Relaxed structures from a DFT study of these cases:
- interstitial Cl in LuSi (Cmcm)
- off-center Cl on Lu's site in LuSi (Cmcm)
- off-center Cl on Si's site in LuSi (Cmcm)

They can include metastable forms and reference structures, such as a clean host or a free molecule. Learned potentials proposed many of the starting structures, and made any amorphous part.

A periodic cell (ClLu95Si96), relaxed in r2SCAN:
192
Lattice="16.5366 0 0 -8.2683 10.233 -11.2489 -8.2683 10.233 11.2489" pbc="T T T"
Si -6.202 9.426 -10.306
Si -2.067 9.426 -10.306
Si 2.06 9.44 -10.335
Si 6.208 9.44 -10.335
Si 2.069 11.041 -8.451
Si 6.2 11.041 -8.451
Lu -4.134 8.799 -8.434
Lu 0.002 8.797 -8.441
Lu 4.134 8.8 -8.447
Lu 8.266 8.797 -8.441
Si -6.205 11.035 -8.437
Si -2.063 11.035 -8.437
Lu -2.056 6.558 -6.556
Lu 2.063 6.553 -6.558
Lu 6.205 6.553 -6.558
Lu 10.324 6.558 -6.556
Si -6.203 9.429 -6.563
Si -2.065 9.429 -6.563
Si 2.069 9.427 -6.57
Si 6.2 9.427 -6.57
Lu -8.273 11.663 -6.566
Lu -4.134 11.668 -6.563
Lu 0.005 11.663 -6.566
Lu 4.134 11.664 -6.566
Si -4.134 5.932 -4.683
Si -0.001 5.913 -4.677
Si 4.134 5.917 -4.686
Si 8.269 5.913 -4.677
Lu -4.134 8.806 -4.691
Lu 0 8.794 -4.684
Lu 4.134 8.791 -4.693
Lu 8.268 8.794 -4.684
Si -6.205 11.04 -4.69
Si -2.063 11.04 -4.69
Si 2.069 11.028 -4.691
Si 6.199 11.028 -4.691
Lu -10.339 13.9 -4.685
Lu -6.202 13.909 -4.683
Lu -2.067 13.909 -4.683
Lu 2.071 13.9 -4.685
Si -12.402 16.135 -4.684
Si -8.274 16.125 -4.684
Si 0.005 16.125 -4.684
Si -4.134 16.155 -4.688
Si -0.002 4.295 -2.802
Si 4.134 4.311 -2.81
Si 8.27 4.295 -2.802
Lu -2.057 6.578 -2.799
Lu 2.067 6.551 -2.809
Lu 6.201 6.551 -2.809
Lu 10.326 6.578 -2.799
Si -6.2 9.443 -2.813
Si -2.068 9.443 -2.813
Si 2.068 9.423 -2.813
Si 6.2 9.423 -2.813
Lu -8.275 11.669 -2.815
Lu -4.134 11.685 -2.818
Lu 0.006 11.669 -2.815
Lu 4.134 11.662 -2.815
Si -8.273 14.537 -2.807
Si 0.005 14.537 -2.807
Si 4.134 14.535 -2.808
Si -4.134 14.557 -2.808
Lu -10.345 16.776 -2.811
Lu -6.208 16.793 -2.813
Lu -2.061 16.793 -2.813
Lu 2.077 16.776 -2.811
Si 12.402 4.578 -2.662
Lu -4.134 19.085 -0.981
Lu -2.079 3.691 -0.924
Lu 2.073 3.679 -0.934
Lu 6.196 3.679 -0.934
Lu 10.347 3.691 -0.924
Si 0 5.919 -0.934
Si 4.134 5.918 -0.934
Si 8.268 5.919 -0.934
Si -4.134 6.086 -0.864
Lu 0 8.803 -0.94
Lu 4.134 8.792 -0.937
Lu 8.268 8.803 -0.94
Lu -4.134 8.875 -0.924
Si 2.071 11.035 -0.939
Si 6.197 11.035 -0.939
Si -6.209 11.058 -0.941
Si -2.059 11.058 -0.941
Lu -10.339 13.909 -0.932
Lu -6.203 13.925 -0.934
Lu -2.066 13.925 -0.934
Lu 2.07 13.909 -0.932
Si -12.402 16.146 -0.929
Si -8.273 16.151 -0.937
Si -4.134 16.176 -0.939
Si 0.005 16.151 -0.937
Lu -12.402 19.019 -0.92
Lu -8.285 19.02 -0.94
Lu 0.017 19.02 -0.94
Lu -0.005 1.435 0.922
Lu 4.134 1.435 0.944
Lu 8.273 1.435 0.922
Lu 12.402 1.448 0.927
Si -0.004 4.314 0.937
Si 4.134 4.31 0.94
Si 8.273 4.314 0.937
Si 12.402 4.342 0.924
Lu 2.067 6.552 0.939
Lu 6.202 6.552 0.939
Si -6.203 9.45 0.932
Si -2.065 9.45 0.932
Si 2.07 9.429 0.936
Si 6.198 9.429 0.936
Lu -8.277 11.674 0.938
Lu -4.134 11.692 0.935
Lu 0.009 11.674 0.938
Lu 4.134 11.664 0.936
Si -8.275 14.545 0.943
Si 0.006 14.545 0.943
Si -4.134 14.564 0.937
Lu -10.336 16.778 0.944
Lu -6.204 16.799 0.931
Lu -2.064 16.799 0.931
Lu 2.068 16.778 0.944
Lu -2.052 6.573 0.96
Lu 10.32 6.573 0.96
Si 4.134 14.535 0.95
Lu -2.072 3.683 2.808
Lu 2.065 3.675 2.809
Lu 6.203 3.675 2.809
Lu 10.34 3.683 2.808
Si -4.134 5.936 2.822
Si 0.003 5.913 2.818
Si 4.134 5.911 2.813
Si 8.265 5.913 2.818
Lu -4.134 8.805 2.798
Lu -0.012 8.788 2.788
Lu 4.134 8.779 2.801
Lu 8.281 8.788 2.788
Si -6.2 11.046 2.804
Si -2.068 11.046 2.804
Si 2.067 11.026 2.825
Si 6.201 11.026 2.825
Lu -10.338 13.9 2.831
Lu -6.202 13.922 2.812
Lu -2.066 13.922 2.812
Lu 2.069 13.9 2.831
Si -12.402 16.164 2.819
Si -8.27 16.151 2.815
Si -4.134 16.163 2.812
Si 0.002 16.151 2.815
Si -0.004 4.296 4.688
Si 4.134 4.306 4.687
Si 8.272 4.296 4.688
Si 12.402 4.307 4.687
Lu -2.069 6.543 4.688
Lu 2.062 6.532 4.687
Lu 6.206 6.532 4.687
Lu 10.337 6.543 4.688
Si -6.194 9.428 4.669
Si -2.074 9.428 4.669
Si 2.042 9.368 4.664
Si 6.226 9.368 4.664
Lu 4.134 11.625 4.743
Lu -8.25 11.667 4.688
Lu -4.134 11.672 4.675
Lu -0.018 11.667 4.688
Si -8.277 14.545 4.698
Si -4.134 14.547 4.684
Si 0.008 14.545 4.698
Si 4.134 14.589 4.67
Si 1.908 10.875 6.511
Si 6.36 10.875 6.511
Lu -0.061 8.741 6.554
Lu 8.33 8.741 6.554
Lu -4.134 8.783 6.551
Lu 4.134 8.809 6.573
Si -6.18 11.026 6.552
Si -2.089 11.026 6.552
Lu -10.34 13.879 6.596
Lu -6.195 13.909 6.565
Lu -2.073 13.909 6.565
Lu 2.072 13.879 6.596
Cl 4.134 12.414 7.373
Si -6.179 9.421 8.438
Si -2.089 9.421 8.438
Si 2.035 9.434 8.42
Si 6.233 9.434 8.42
Lu -8.213 11.651 8.43
Lu -4.134 11.666 8.438
Lu -0.055 11.651 8.43
Si -6.192 11.033 10.319
Si -2.077 11.033 10.319
Si 2.092 11.023 10.262
Si 6.177 11.023 10.262
